Relaxed structures from a DFT study of interstitial C near the interface of SiO2 on the polar faces of 4H-SiC (model 3)

They can include metastable forms and reference structures, such as a clean host or a free molecule. Learned potentials proposed many of the starting structures, and made any amorphous part.

A periodic cell (C92H8O62Si119, charge +2), relaxed in HSE06:
281
Lattice="11.0972 0 0 -0.4268 11.089 0 -0.2774 0.1456 26.3739" pbc="T T T"
C 10.167 3.125 0.45
C 7.987 0.793 0.527
Si 9.806 1.302 0.536
C 0.082 0.029 0.604
C 7.131 3.77 0.635
C 4.118 4.501 0.594
C 3.278 7.494 0.576
C 5.031 1.532 0.694
C 1.975 2.186 0.707
C 1.165 5.241 0.732
C 6.315 6.72 0.746
C 5.513 9.663 0.65
C 9.301 5.988 0.775
C 0.34 8.182 0.787
C 8.516 8.991 0.789
C 2.428 10.414 0.819
Si 3.724 2.765 1.226
Si 8.845 4.254 1.244
Si 6.741 2.046 1.265
Si 0.741 3.508 1.263
Si 5.844 4.991 1.278
Si 2.877 5.754 1.256
Si 8.027 7.215 1.331
Si 5.012 7.951 1.278
Si 7.184 10.193 1.319
Si 4.2 10.89 1.278
Si -0.099 6.465 1.359
Si 2.038 8.661 1.367
Si 10.227 9.452 1.369
Si 1.626 0.56 1.57
C 9.775 1.366 2.342
C 6.734 2.02 3.175
C 3.721 2.762 3.151
C 0.742 3.492 3.187
C 8.868 4.23 3.171
C 5.863 4.982 3.173
C 2.889 5.74 3.165
C -0.09 6.456 3.24
C 8.022 7.226 3.216
C 5.009 7.948 3.178
C 7.174 10.175 3.215
C 4.181 10.889 3.189
C 2.041 8.674 3.252
C 10.185 9.436 3.265
C 1.616 0.539 3.376
C 9.73 1.245 3.581
Si 5.423 3.267 3.81
Si 2.473 4.02 3.814
Si 7.574 5.492 3.819
Si 4.588 6.221 3.823
Si 6.711 8.423 3.84
Si 6.302 0.298 3.855
Si 3.366 1.045 3.877
Si 8.302 2.644 3.932
Si 10.572 4.74 3.856
Si 1.618 6.949 3.87
Si 9.736 7.68 3.875
Si 3.747 9.169 3.86
Si 0.499 1.848 4.008
Si 0.778 9.882 3.952
Si 8.836 10.467 3.988
C 6.308 0.293 5.738
C 5.444 3.254 5.704
C 2.462 4.002 5.715
C 10.578 4.736 5.743
C 7.586 5.475 5.713
C 4.593 6.216 5.714
C 6.723 8.429 5.729
C 3.744 9.172 5.747
C 3.332 1.042 5.757
C 0.346 1.794 5.827
C 8.427 2.526 5.769
C 1.617 6.952 5.754
C 9.728 7.695 5.759
C 0.764 9.903 5.816
C 8.866 10.619 5.816
Si 5.87 4.985 6.347
Si 1.635 0.537 6.438
Si 9.717 1.28 6.411
Si 6.702 2.018 6.376
Si 3.742 2.774 6.368
Si 0.771 3.538 6.415
Si 8.872 4.268 6.381
Si 2.895 5.724 6.375
Si -0.085 6.466 6.393
Si 8.012 7.202 6.368
Si 5.015 7.933 6.374
Si 2.05 8.666 6.418
Si 10.164 9.394 6.448
Si 7.137 10.135 6.406
Si 4.173 10.888 6.389
C 6.721 2.017 8.236
C 3.736 2.771 8.24
C 8.877 4.252 8.24
C 5.868 4.984 8.222
C 8.019 7.202 8.241
C 1.613 0.551 8.307
C 9.72 1.279 8.261
C 0.768 3.517 8.28
C 2.888 5.722 8.256
C -0.084 6.475 8.272
C 5.014 7.931 8.252
C 2.041 8.673 8.295
C 10.153 9.414 8.314
C 7.156 10.136 8.268
C 4.166 10.89 8.259
Si 7.158 3.755 8.841
Si 10.996 0.054 8.948
Si 8.008 0.779 8.875
Si 5.001 1.534 8.881
Si 2.048 2.284 8.931
Si 10.152 3.006 8.887
Si 4.157 4.488 8.889
Si 1.188 5.244 8.924
Si 9.306 5.984 8.89
Si 6.312 6.711 8.869
Si 3.313 7.435 8.928
Si 8.447 8.91 8.934
Si 5.443 9.653 8.897
Si 2.465 10.396 8.931
Si 0.34 8.191 8.961
C 8.006 0.768 10.732
C 7.164 3.755 10.691
C 6.321 6.715 10.736
C -0.112 0.066 10.842
C 4.994 1.534 10.751
C 2.049 2.29 10.825
C 10.151 2.992 10.751
C 4.147 4.489 10.772
C 1.18 5.244 10.809
C 9.323 5.985 10.761
C 3.301 7.432 10.826
C 8.458 8.902 10.832
C 5.443 9.648 10.768
C 2.458 10.405 10.811
C 0.342 8.209 10.866
Si 6.723 2.021 11.283
Si 8.883 4.248 11.31
Si 5.876 4.986 11.304
Si 1.61 0.561 11.445
Si 9.668 1.294 11.436
Si 0.742 3.518 11.415
Si 8.025 7.156 11.441
Si 5.026 7.916 11.393
Si 7.156 10.136 11.391
Si 4.174 10.891 11.398
Si 3.765 2.781 11.476
Si 2.876 5.703 11.481
Si -0.083 6.479 11.471
Si 2.055 8.696 11.5
Si 10.153 9.437 11.523
C 6.717 2 13.084
C 8.91 4.258 13.123
C 5.858 4.991 13.112
C 1.609 0.596 13.317
C 9.612 1.306 13.35
C 0.711 3.525 13.285
C 5.031 7.882 13.258
C 7.143 10.11 13.255
C 4.194 10.887 13.272
C 3.799 2.787 13.443
C 2.866 5.681 13.428
C -0.059 6.493 13.379
C 8.03 7.108 13.356
C 2.086 8.728 13.424
C 10.159 9.465 13.47
Si 6.329 0.336 13.769
Si 0.241 1.803 13.84
Si 6.743 8.352 13.839
Si 3.364 1.029 13.918
Si 8.283 2.66 13.852
Si 5.653 3.306 13.881
Si 10.514 4.765 13.886
Si 7.538 5.266 13.872
Si 4.635 6.141 13.861
Si 2.391 3.919 14.038
Si 1.653 7.003 14.035
Si 9.716 7.687 14.012
Si 3.861 9.164 13.962
Si 8.78 10.664 13.995
Si 0.811 10 14.067
C 7.165 3.735 15.09
O 6.46 0.558 15.379
O 0.091 1.88 15.447
O 3.423 0.846 15.535
O 10.202 4.834 15.509
O 4.853 5.93 15.466
H 9.697 7.66 15.492
O 6.711 8.246 15.459
O 4.239 9.142 15.585
O 8.463 10.673 15.622
O 2.05 3.642 15.661
O 1.772 7.209 15.665
O 1.014 10.256 15.704
H 7.167 3.73 16.175
Si 7.116 11.094 16.444
Si 1.014 2.659 16.514
Si 5.557 8.737 16.484
Si 2.394 0.178 16.59
Si 10.51 4.891 17.095
Si 4.703 6.042 17.064
Si 1.857 6.768 17.222
O 1.704 1.459 17.326
O 6.306 9.943 17.264
O 7.916 1.19 17.452
O 0.008 3.444 17.503
O 0.576 5.893 17.484
O 3.168 5.883 17.476
O 5.215 7.524 17.491
O 5.492 4.853 17.793
O 2.709 10.541 17.811
O 9.319 5.491 18.018
O 1.821 7.859 18.415
Si 7.596 1.657 18.939
O 7.021 3.16 18.989
Si 5.718 4.091 19.194
Si 9.614 6.283 19.426
O 10.501 7.654 19.417
Si 2.566 10.536 19.421
O 4.461 3.172 19.635
O 6.538 0.666 19.677
Si 0.899 8.227 19.705
O 8.986 1.602 19.771
O 1.143 9.835 19.833
O 3.813 9.617 19.917
O 8.164 6.704 19.978
O 3.057 0.937 20.07
O 5.997 5.202 20.333
O 10.387 5.194 20.365
O 5.851 7.854 20.493
Si 3.849 2.173 20.759
Si 6.766 6.554 20.752
Si 4.759 8.924 21.021
O 1.343 7.631 21.161
Si 6.276 0.578 21.279
Si 9.033 1.698 21.367
O 5.036 1.53 21.662
O 5.577 10.14 21.736
O 2.938 3.038 21.774
O 9.376 3.194 21.816
Si 10.341 4.484 21.805
O 10.131 0.706 22.014
O 7.609 1.192 21.987
O 3.801 8.123 22.043
O 2.766 5.695 22.093
O 7.125 6.401 22.335
Si 2.453 7.275 22.275
O 0.68 4.105 22.415
Si 2.277 4.244 22.604
O 9.653 5.521 22.819
O 8.749 9.679 23.267
Si 8.256 6.01 23.397
Si 9.522 11.087 23.429
O 2.011 7.588 23.853
O -0.088 11.043 24.066
O 2.667 4.198 24.205
O 8.685 7.293 24.271
Si 8.08 8.747 24.403
O 9.048 0.836 24.524
O 7.716 4.974 24.497
O 6.478 8.642 24.533
O 7.144 2.467 24.57
O 5.238 4.098 24.6
O 5.884 11.107 24.562
O 3.965 9.089 24.672
O 4.079 6.395 24.764
Si 7.498 0.999 25.048
Si 3.164 7.718 25.023
Si 6.732 3.898 25.142
Si 3.887 4.815 25.084
Si 5.375 9.673 25.154
Si 0.952 0.361 25.478
O 1.442 1.94 25.683
H 9.992 3.626 25.79
O 8.571 9.417 25.787
O 1.84 10.517 25.764
H 4.749 1.659 25.969
H 0.84 5.398 26.007
H 6.058 6.867 26.025
H 9.056 6.173 26.059
H 0.061 8.331 26.064

A periodic cell (C92H8O62Si119, charge +1, net moment 1 μB), relaxed in HSE06:
281
Lattice="11.0972 0 0 -0.4268 11.089 0 -0.2774 0.1456 26.3739" pbc="T T T"
C 10.162 3.124 0.435
C 7.961 0.801 0.476
C 0.09 0.032 0.58
Si 9.788 1.299 0.565
C 7.13 3.771 0.632
C 4.116 4.506 0.601
C 3.276 7.498 0.582
C 5.026 1.539 0.702
C 1.975 2.192 0.71
C 1.16 5.243 0.739
C 6.316 6.726 0.749
C 5.516 9.671 0.651
C 9.3 5.991 0.779
C 0.334 8.191 0.8
C 8.52 9.001 0.792
C 2.427 10.42 0.82
Si 3.719 2.767 1.236
Si 8.853 4.247 1.246
Si 6.744 2.043 1.262
Si 0.725 3.503 1.267
Si 5.848 4.994 1.281
Si 2.871 5.757 1.263
Si 8.031 7.224 1.338
Si 5.015 7.959 1.282
Si 7.196 10.216 1.319
Si 4.198 10.896 1.283
Si -0.102 6.471 1.367
Si 2.034 8.669 1.371
Si 10.225 9.476 1.385
Si 1.614 0.568 1.573
C 9.732 1.163 2.31
C 6.756 2.023 3.178
C 3.727 2.766 3.159
C 0.739 3.495 3.189
C 8.874 4.227 3.171
C 5.868 4.984 3.175
C 2.89 5.741 3.171
C -0.09 6.463 3.248
C 8.025 7.227 3.222
C 5.013 7.952 3.182
C 7.181 10.182 3.22
C 4.18 10.895 3.194
C 2.043 8.681 3.257
C 10.181 9.447 3.28
C 1.602 0.555 3.382
C 9.743 1.259 3.61
Si 5.441 3.261 3.807
Si 2.466 4.015 3.814
Si 7.584 5.485 3.816
Si 4.592 6.223 3.822
Si 6.721 8.438 3.837
Si 6.311 0.303 3.851
Si 3.352 1.049 3.876
Si 8.375 2.601 3.926
Si 10.574 4.74 3.852
Si 1.618 6.954 3.87
Si 9.737 7.697 3.875
Si 3.749 9.175 3.86
Si 0.423 1.848 4.01
Si 0.772 9.894 3.952
Si 8.855 10.548 3.995
C 6.312 0.293 5.743
C 5.448 3.253 5.707
C 2.463 4.002 5.719
C 10.58 4.732 5.747
C 7.589 5.473 5.715
C 4.595 6.216 5.716
C 6.724 8.428 5.732
C 3.334 1.041 5.762
C 0.353 1.792 5.846
C 8.428 2.523 5.783
C 1.619 6.953 5.758
C 9.73 7.692 5.764
C 3.746 9.173 5.751
C 0.764 9.905 5.823
C 8.865 10.605 5.846
Si 5.873 4.983 6.342
Si 1.634 0.543 6.438
Si 9.72 1.274 6.414
Si 6.712 2.019 6.374
Si 3.744 2.773 6.364
Si 0.772 3.529 6.415
Si 8.873 4.259 6.379
Si 2.896 5.723 6.372
Si -0.085 6.463 6.39
Si 8.014 7.201 6.363
Si 5.018 7.933 6.37
Si 2.049 8.669 6.415
Si 7.145 10.133 6.409
Si 4.178 10.891 6.385
Si 10.159 9.394 6.452
C 6.721 2.015 8.242
C 3.738 2.77 8.242
C 8.88 4.252 8.246
C 5.87 4.983 8.225
C 8.02 7.201 8.243
C 1.616 0.549 8.315
C 9.722 1.278 8.273
C 0.77 3.518 8.287
C 2.89 5.722 8.258
C -0.082 6.473 8.276
C 5.016 7.93 8.254
C 2.043 8.672 8.299
C 10.158 9.41 8.324
C 7.153 10.134 8.278
C 4.167 10.889 8.263
Si 7.16 3.753 8.839
Si 10.997 0.052 8.949
Si 8.01 0.778 8.876
Si 5.003 1.533 8.879
Si 2.049 2.283 8.93
Si 10.153 3.004 8.887
Si 4.159 4.487 8.886
Si 1.189 5.243 8.922
Si 9.307 5.983 8.887
Si 6.314 6.71 8.866
Si 3.314 7.434 8.925
Si 8.448 8.909 8.933
Si 5.443 9.652 8.897
Si 2.466 10.396 8.93
Si 0.341 8.19 8.961
C 8.006 0.767 10.738
C 7.165 3.754 10.695
C 6.322 6.714 10.739
C -0.111 0.064 10.847
C 4.994 1.533 10.755
C 2.05 2.289 10.829
C 10.153 2.991 10.756
C 4.148 4.488 10.774
C 1.181 5.244 10.813
C 9.324 5.985 10.764
C 3.303 7.43 10.829
C 8.459 8.901 10.836
C 5.442 9.647 10.772
C 2.459 10.403 10.815
C 0.344 8.207 10.87
Si 6.723 2.02 11.281
Si 8.884 4.247 11.309
Si 5.877 4.985 11.302
Si 1.611 0.559 11.444
Si 9.669 1.292 11.434
Si 0.743 3.517 11.414
Si 8.027 7.156 11.439
Si 5.027 7.915 11.391
Si 7.156 10.135 11.389
Si 4.174 10.89 11.397
Si 3.765 2.78 11.473
Si 2.877 5.702 11.478
Si -0.081 6.478 11.47
Si 2.056 8.695 11.499
Si 10.154 9.435 11.522
C 6.718 1.999 13.086
C 8.91 4.258 13.125
C 5.858 4.99 13.113
C 1.61 0.595 13.32
C 0.712 3.524 13.288
C 5.031 7.881 13.26
C 7.144 10.109 13.257
C 4.193 10.886 13.273
C 9.612 1.305 13.352
C 3.799 2.787 13.445
C 2.867 5.68 13.43
C -0.059 6.491 13.382
C 8.03 7.106 13.358
C 2.087 8.727 13.427
C 10.159 9.463 13.473
Si 6.328 0.334 13.767
Si 0.241 1.802 13.839
Si 6.744 8.351 13.838
Si 3.364 1.028 13.917
Si 8.283 2.659 13.852
Si 5.653 3.305 13.881
Si 10.515 4.764 13.885
Si 7.538 5.266 13.871
Si 4.635 6.14 13.86
Si 2.391 3.918 14.037
Si 1.653 7.002 14.035
Si 9.717 7.686 14.012
Si 3.862 9.163 13.962
Si 8.781 10.663 13.994
Si 0.811 9.999 14.066
C 7.165 3.734 15.091
O 6.454 0.553 15.378
O 0.092 1.879 15.448
O 3.422 0.847 15.537
O 10.206 4.834 15.511
O 4.852 5.931 15.467
H 9.697 7.657 15.493
O 6.712 8.246 15.459
O 4.238 9.14 15.588
O 8.462 10.673 15.624
O 2.051 3.643 15.665
O 1.77 7.207 15.668
O 1.012 10.255 15.706
H 7.168 3.729 16.176
Si 7.113 11.094 16.44
Si 1.014 2.659 16.512
Si 5.558 8.737 16.483
Si 2.393 0.179 16.589
Si 10.512 4.89 17.095
Si 4.703 6.044 17.063
Si 1.857 6.769 17.224
O 1.704 1.46 17.327
O 6.308 9.942 17.265
O 7.908 1.196 17.443
O 0.008 3.442 17.505
O 0.58 5.888 17.49
O 3.17 5.887 17.481
O 5.217 7.525 17.492
O 5.491 4.853 17.791
O 2.706 10.542 17.811
O 9.321 5.492 18.016
O 1.818 7.859 18.417
Si 7.592 1.658 18.932
O 7.021 3.163 18.987
Si 5.716 4.092 19.193
Si 9.613 6.281 19.428
O 10.5 7.653 19.419
Si 2.561 10.538 19.421
O 4.459 3.171 19.631
O 6.527 0.669 19.662
Si 0.898 8.226 19.71
O 8.986 1.594 19.754
O 1.139 9.836 19.831
O 3.807 9.618 19.914
O 8.16 6.703 19.97
O 3.049 0.941 20.067
O 5.994 5.203 20.33
O 10.386 5.191 20.363
O 5.846 7.853 20.48
Si 3.843 2.175 20.759
Si 6.764 6.556 20.751
Si 4.758 8.923 21.016
O 1.345 7.635 21.165
Si 6.273 0.579 21.267
Si 9.041 1.68 21.353
O 5.03 1.527 21.654
O 5.581 10.139 21.718
O 2.935 3.045 21.77
O 9.396 3.174 21.799
Si 10.339 4.478 21.804
O 10.127 0.67 21.982
O 7.605 1.198 21.96
O 3.802 8.123 22.036
O 2.766 5.698 22.089
O 7.12 6.407 22.329
Si 2.454 7.277 22.284
O 0.681 4.114 22.412
Si 2.278 4.249 22.611
O 9.633 5.508 22.808
O 8.786 9.647 23.259
Si 8.244 6.008 23.4
Si 9.525 11.076 23.418
O 2.012 7.594 23.855
O -0.085 11.074 24.055
O 2.663 4.203 24.205
O 8.683 7.285 24.268
Si 8.091 8.747 24.407
O 9.007 0.821 24.456
O 7.13 2.477 24.53
O 7.696 4.977 24.492
O 6.487 8.66 24.527
O 5.853 11.115 24.532
O 5.227 4.099 24.602
O 3.972 9.081 24.667
O 4.07 6.395 24.763
Si 7.476 1.006 25.018
Si 3.163 7.721 25.037
Si 6.724 3.892 25.144
Si 3.882 4.817 25.098
Si 5.375 9.683 25.155
Si 0.959 0.373 25.478
O 1.459 1.95 25.679
H 9.991 3.637 25.78
O 8.587 9.407 25.787
O 1.848 10.524 25.76
H 4.743 1.662 25.977
H 0.834 5.405 26.015
H 6.063 6.873 26.029
H 9.06 6.178 26.064
H 0.054 8.343 26.077

A periodic cell (C92H8O62Si119, charge +1, net moment 1 μB), relaxed in HSE06:
281
Lattice="11.0972 0 0 -0.4268 11.089 0 -0.2774 0.1456 26.3739" pbc="T T T"
C 10.162 3.124 0.435
C 7.961 0.801 0.476
C 0.09 0.032 0.581
Si 9.788 1.298 0.565
C 7.13 3.771 0.632
C 4.116 4.505 0.601
C 3.276 7.498 0.582
C 5.026 1.539 0.702
C 1.975 2.192 0.71
C 1.161 5.243 0.739
C 6.317 6.726 0.749
C 5.516 9.671 0.65
C 9.3 5.991 0.779
C 0.335 8.191 0.8
C 8.52 9.001 0.792
C 2.427 10.42 0.82
Si 3.719 2.767 1.236
Si 8.853 4.247 1.246
Si 6.744 2.043 1.262
Si 0.725 3.503 1.267
Si 5.848 4.993 1.281
Si 2.871 5.757 1.263
Si 8.031 7.224 1.338
Si 5.015 7.959 1.282
Si 7.196 10.216 1.319
Si 4.198 10.896 1.283
Si -0.101 6.471 1.367
Si 2.034 8.669 1.371
Si 10.226 9.476 1.384
Si 1.614 0.568 1.573
C 9.734 1.166 2.31
C 6.756 2.023 3.178
C 3.727 2.766 3.159
C 0.739 3.495 3.189
C 8.874 4.227 3.171
C 5.868 4.983 3.175
C 2.89 5.741 3.171
C -0.09 6.463 3.247
C 8.025 7.227 3.222
C 5.013 7.952 3.182
C 7.181 10.182 3.22
C 4.18 10.895 3.194
C 2.043 8.68 3.257
C 10.181 9.447 3.279
C 1.603 0.555 3.382
C 9.744 1.258 3.61
Si 5.441 3.261 3.807
Si 2.466 4.015 3.813
Si 7.584 5.485 3.816
Si 4.592 6.222 3.822
Si 6.721 8.438 3.837
Si 6.311 0.302 3.851
Si 3.353 1.049 3.876
Si 8.375 2.601 3.926
Si 10.574 4.74 3.852
Si 1.618 6.954 3.87
Si 9.737 7.697 3.875
Si 3.749 9.174 3.86
Si 0.423 1.848 4.01
Si 0.772 9.894 3.952
Si 8.854 10.548 3.995
C 6.313 0.293 5.743
C 5.448 3.253 5.707
C 2.463 4.002 5.719
C 10.58 4.732 5.747
C 7.589 5.473 5.715
C 4.595 6.216 5.716
C 6.724 8.428 5.732
C 3.334 1.041 5.762
C 0.354 1.792 5.847
C 8.428 2.523 5.783
C 1.619 6.953 5.758
C 9.73 7.692 5.764
C 3.746 9.173 5.751
C 0.764 9.905 5.823
C 8.865 10.605 5.846
Si 5.874 4.983 6.342
Si 1.634 0.543 6.438
Si 9.72 1.274 6.415
Si 6.712 2.019 6.374
Si 3.744 2.773 6.364
Si 0.772 3.529 6.415
Si 8.873 4.259 6.379
Si 2.896 5.723 6.372
Si -0.085 6.463 6.39
Si 8.015 7.2 6.363
Si 5.018 7.933 6.37
Si 2.049 8.669 6.415
Si 7.145 10.133 6.409
Si 4.178 10.89 6.385
Si 10.159 9.394 6.452
C 6.721 2.015 8.242
C 3.738 2.77 8.242
C 8.88 4.251 8.246
C 5.87 4.983 8.225
C 8.021 7.201 8.244
C 1.616 0.549 8.315
C 9.722 1.277 8.273
C 0.77 3.518 8.287
C 2.89 5.722 8.259
C -0.082 6.473 8.276
C 5.016 7.93 8.254
C 2.043 8.672 8.299
C 10.158 9.41 8.324
C 7.153 10.133 8.278
C 4.167 10.889 8.263
Si 7.16 3.753 8.839
Si 10.997 0.052 8.949
Si 8.01 0.778 8.876
Si 5.003 1.533 8.879
Si 2.049 2.282 8.93
Si 10.153 3.004 8.887
Si 4.159 4.487 8.886
Si 1.189 5.243 8.922
Si 9.308 5.982 8.887
Si 6.314 6.71 8.866
Si 3.314 7.434 8.925
Si 8.448 8.909 8.933
Si 5.443 9.652 8.897
Si 2.467 10.396 8.93
Si 0.342 8.19 8.961
C 8.006 0.767 10.738
C 7.165 3.754 10.695
C 6.322 6.714 10.739
C -0.111 0.064 10.848
C 4.994 1.533 10.755
C 2.05 2.289 10.829
C 10.153 2.991 10.756
C 4.149 4.487 10.774
C 1.181 5.243 10.813
C 9.324 5.984 10.765
C 3.303 7.43 10.829
C 8.459 8.901 10.836
C 5.442 9.647 10.772
C 2.459 10.403 10.815
C 0.344 8.207 10.871
Si 6.723 2.02 11.281
Si 8.884 4.247 11.309
Si 5.877 4.985 11.302
Si 1.611 0.559 11.444
Si 9.669 1.292 11.434
Si 0.743 3.517 11.414
Si 8.027 7.155 11.439
Si 5.027 7.915 11.392
Si 7.157 10.134 11.389
Si 4.174 10.89 11.397
Si 3.765 2.78 11.474
Si 2.877 5.702 11.478
Si -0.081 6.478 11.47
Si 2.056 8.695 11.499
Si 10.154 9.435 11.522
C 6.718 1.999 13.086
C 8.91 4.258 13.125
C 5.858 4.99 13.113
C 1.61 0.595 13.32
C 0.712 3.524 13.288
C 5.031 7.881 13.26
C 7.144 10.109 13.257
C 4.194 10.886 13.274
C 9.612 1.305 13.353
C 3.8 2.787 13.446
C 2.867 5.68 13.431
C -0.059 6.491 13.382
C 8.03 7.106 13.358
C 2.087 8.727 13.428
C 10.159 9.463 13.474
Si 6.328 0.334 13.767
Si 0.242 1.802 13.839
Si 6.744 8.351 13.838
Si 3.364 1.028 13.917
Si 8.284 2.659 13.852
Si 5.653 3.305 13.881
Si 10.515 4.764 13.885
Si 7.538 5.266 13.872
Si 4.635 6.14 13.86
Si 2.392 3.918 14.037
Si 1.653 7.002 14.036
Si 9.717 7.686 14.012
Si 3.862 9.163 13.962
Si 8.781 10.663 13.994
Si 0.811 9.999 14.066
C 7.165 3.734 15.092
O 6.454 0.553 15.378
O 0.092 1.879 15.448
O 3.423 0.847 15.537
O 10.207 4.834 15.511
O 4.852 5.932 15.468
H 9.697 7.657 15.493
O 6.712 8.246 15.46
O 4.239 9.14 15.588
O 8.462 10.673 15.624
O 2.051 3.643 15.665
O 1.77 7.207 15.669
O 1.012 10.255 15.707
H 7.168 3.729 16.176
Si 7.113 11.094 16.44
Si 1.015 2.659 16.513
Si 5.559 8.737 16.483
Si 2.393 0.179 16.589
Si 10.512 4.89 17.096
Si 4.704 6.044 17.063
Si 1.857 6.769 17.225
O 1.704 1.46 17.327
O 6.308 9.942 17.265
O 7.907 1.197 17.443
O 0.008 3.442 17.505
O 0.58 5.888 17.491
O 3.17 5.887 17.481
O 5.218 7.525 17.492
O 5.491 4.852 17.791
O 2.706 10.542 17.811
O 9.321 5.492 18.017
O 1.818 7.859 18.417
Si 7.591 1.658 18.933
O 7.021 3.163 18.988
Si 5.716 4.092 19.194
Si 9.613 6.282 19.428
O 10.5 7.653 19.419
Si 2.561 10.539 19.421
O 4.459 3.172 19.632
O 6.526 0.669 19.663
Si 0.898 8.227 19.71
O 8.986 1.593 19.754
O 1.139 9.836 19.831
O 3.808 9.618 19.914
O 8.16 6.704 19.97
O 3.05 0.941 20.067
O 5.995 5.204 20.329
O 10.385 5.192 20.364
O 5.846 7.853 20.48
Si 3.843 2.175 20.759
Si 6.764 6.557 20.751
Si 4.758 8.923 21.016
O 1.345 7.635 21.165
Si 6.273 0.579 21.268
Si 9.041 1.68 21.353
O 5.03 1.527 21.654
O 5.581 10.139 21.718
O 2.935 3.045 21.77
O 9.396 3.174 21.798
Si 10.339 4.477 21.805
O 10.127 0.67 21.982
O 7.606 1.197 21.961
O 3.802 8.123 22.036
O 2.766 5.698 22.089
O 7.12 6.409 22.329
Si 2.454 7.277 22.284
O 0.681 4.114 22.412
Si 2.277 4.249 22.611
O 9.632 5.506 22.81
O 8.786 9.648 23.259
Si 8.243 6.009 23.4
Si 9.525 11.076 23.418
O 2.012 7.593 23.855
O -0.085 11.074 24.055
O 2.663 4.203 24.205
O 8.683 7.286 24.268
Si 8.092 8.748 24.408
O 9.008 0.821 24.456
O 7.132 2.478 24.529
O 7.693 4.979 24.492
O 6.488 8.661 24.527
O 5.853 11.116 24.532
O 5.226 4.097 24.602
O 3.973 9.081 24.667
O 4.07 6.394 24.763
Si 7.476 1.007 25.018
Si 3.164 7.721 25.037
Si 6.723 3.892 25.144
Si 3.881 4.816 25.099
Si 5.375 9.683 25.155
Si 0.959 0.373 25.478
O 1.459 1.95 25.679
H 9.99 3.635 25.779
O 8.587 9.409 25.788
O 1.849 10.524 25.759
H 4.743 1.663 25.977
H 0.834 5.405 26.014
H 6.063 6.873 26.028
H 9.06 6.179 26.064
H 0.054 8.343 26.077
